Simulation summary

compound & symmetry & method & result \\
\hline
Y2PtCu3Al4 & P-4m2 & DFT-r2SCAN & bare Drude plasma energy 5.27 eV; minimum unscreened ħω_p over polarizations 4.27 eV; lowest plasmon frequency 14.32 eV; negative of the ratio of the real to the imaginary part of the permittivity at 633 nm 0.97; fraction of incident sunlight absorbed by an opaque specimen 34 %; visible transmittance T_vis at a film thickness of 10 nm 45 % \\
Sc2Nb2C3 & C2/m & DFT-r2SCAN & bare Drude plasma energy 3.68 eV; minimum unscreened ħω_p over polarizations 2.73 eV; lowest plasmon frequency 17.04 eV; fraction of incident sunlight absorbed by an opaque specimen 52 %; visible transmittance T_vis at a film thickness of 10 nm 38 %; energy width ΔE of the hyperbolic window 0.00 eV \\
Ni9InSi2 & P4/mmm & DFT-r2SCAN & bare Drude plasma energy 2.50 eV; minimum unscreened ħω_p over polarizations 2.07 eV; lowest plasmon frequency 18.33 eV; negative of the ratio of the real to the imaginary part of the permittivity at 633 nm 0.54; fraction of incident sunlight absorbed by an opaque specimen 33 %; visible transmittance T_vis at a film thickness of 10 nm 21 % \\
SrBiSb2 & P4/mmm & r2SCAN+rVV10 & bare Drude plasma energy 7.01 eV; minimum unscreened ħω_p over polarizations 6.63 eV; lowest plasmon frequency 13.51 eV; negative of the ratio of the real to the imaginary part of the permittivity at 633 nm 1.4; fraction of incident sunlight absorbed by an opaque specimen 21 %; visible transmittance T_vis at a film thickness of 10 nm 25 % \\
Ti3Te2 & I4/mmm & r2SCAN+rVV10 & bare Drude plasma energy 1.97 eV; minimum unscreened ħω_p over polarizations 0.93 eV; lowest plasmon frequency 18.37 eV; fraction of incident sunlight absorbed by an opaque specimen 54 %; visible transmittance T_vis at a film thickness of 10 nm 31 %; energy width ΔE of the hyperbolic window 0.00 eV \\
Ba4O3F & Pm-3m & DFT-r2SCAN & bare Drude plasma energy 3.45 eV; lowest plasmon frequency 1.94 eV; transparency window width above the plasmon energy 2.34 eV; fraction of incident sunlight absorbed by an opaque specimen 54 %; visible transmittance T_vis at a film thickness of 10 nm 98 %; mean imaginary part of the interband dielectric function from 800 to 2500 nm 1.6 \\
BaCu3Sb2 & C2/m & DFT-r2SCAN & bare Drude plasma energy 3.08 eV; minimum unscreened ħω_p over polarizations 1.96 eV; lowest plasmon frequency 12.63 eV; fraction of incident sunlight absorbed by an opaque specimen 54 %; visible transmittance T_vis at a film thickness of 10 nm 32 %; energy width ΔE of the hyperbolic window 0.00 eV \\
Mg5VRh6 & Cmmm & DFT-r2SCAN & bare Drude plasma energy 4.77 eV; minimum unscreened ħω_p over polarizations 4.62 eV; lowest plasmon frequency 7.75 eV; negative of the ratio of the real to the imaginary part of the permittivity at 633 nm 0.04; fraction of incident sunlight absorbed by an opaque specimen 37 %; visible transmittance T_vis at a film thickness of 10 nm 17 % \\
TiRhIrIn & F-43m & DFT-r2SCAN & bare Drude plasma energy 3.08 eV; lowest plasmon frequency 13.99 eV; fraction of incident sunlight absorbed by an opaque specimen 49 %; visible transmittance T_vis at a film thickness of 10 nm 24 %; mean imaginary part of the interband dielectric function from 800 to 2500 nm 25 \\
La5NiZn4 & P4/mmm & DFT-r2SCAN & bare Drude plasma energy 4.02 eV; minimum unscreened ħω_p over polarizations 3.50 eV; lowest plasmon frequency 10.21 eV; negative of the ratio of the real to the imaginary part of the permittivity at 633 nm 0.17; fraction of incident sunlight absorbed by an opaque specimen 38 %; visible transmittance T_vis at a film thickness of 10 nm 21 % \\
Sr2Ag2Sn & P4/mbm & DFT-r2SCAN & bare Drude plasma energy 3.83 eV; minimum unscreened ħω_p over polarizations 2.85 eV; lowest plasmon frequency 10.69 eV; negative of the ratio of the real to the imaginary part of the permittivity at 633 nm 0.50; fraction of incident sunlight absorbed by an opaque specimen 38 %; visible transmittance T_vis at a film thickness of 10 nm 37 % \\
Ba2Pd4Zn3In & P-4m2 & DFT-r2SCAN & bare Drude plasma energy 3.87 eV; minimum unscreened ħω_p over polarizations 2.81 eV; lowest plasmon frequency 9.40 eV; negative of the ratio of the real to the imaginary part of the permittivity at 633 nm 0.67; fraction of incident sunlight absorbed by an opaque specimen 35 %; visible transmittance T_vis at a film thickness of 10 nm 36 % \\